Calculated properties

The (001) surface of wolframite-type MgWO4 (space group P2/c) (9.9 Å film) was studied in DFT (PBEsol), where its E_surf equals 1.23 J m-2.